r2SCAN gives cubic Cu1 Pt4 Se8 (F-43m) an interband imaginary permittivity ε″ at 0.5 eV of 4.8, an interband imaginary permittivity ε″ at 0.75 eV of 0.69, an interband imaginary permittivity ε″ at 1 eV of 4.4, an interband imaginary permittivity ε″ at 1.25 eV of 7.4, an interband imaginary permittivity ε″ at 1.5 eV of 12 and an interband imaginary permittivity ε″ at 2 eV of 13.